r2SCAN run on amorphous phase of InGaZnO4 (270 K/ps quench), O atom (bonded to 1 Ga and 3 Zn; 3.88 Å from the defect) at interstitial H (charge +1; as a hydroxyl; nearest metals Zn at 2.4 Å, In at 2.6 Å, Ga at 2.6 Å, In at 2.8 Å and In at 2.9 Å) (remark: not checked against measurements; a learned potential made the glass; without the cell's charged background, about 0.2 eV higher per unit of positive charge; with the core hole its sign may differ) finished: initial-state O 1s binding-energy shift (relative to its element's mean in the defect-free film) = -0.01 eV, initial-state O 1s binding-energy shift (relative to the same atom without the defect) = 0.06 eV
r2SCAN run on amorphous 2:1:1 indium-gallium-zinc oxide, O atom (bonded to 1 In, 1 Ga and 1 Zn; 3.04 Å from the defect) at an O vacancy holding two H (charge +2; as one H on metal and a hydroxyl; the missing O was bonded to 1 In, 1 Ga and 1 Zn; nearest metals Ga at 1.8 Å, Zn at 2.1 Å, In at 2.1 Å, Ga at 3.0 Å and Zn at 3.6 Å) (remark: not checked against measurements; a learned potential made the glass; includes a lasting rearrangement of the glass; without the cell's charged background, about 0.2 eV higher per unit of positive charge; with the core hole its sign may differ) finished: initial-state O 1s binding-energy shift (relative to its element's mean in the defect-free film) = 0.08 eV, initial-state O 1s binding-energy shift (relative to the same atom without the defect) = 0.29 eV